First-principles data

- isolated neutral Ga–Lu atom pair, energies in the center-of-mass system, classical scattering by the repulsive branch of the lowest state identified: scalar-relativistic CCSD(T) (remark: not checked against measurements; less sure, as one determinant describes the pair poorly) elastic momentum-transfer cross section Q$_{m}$ at 100 eV 4.47 Å²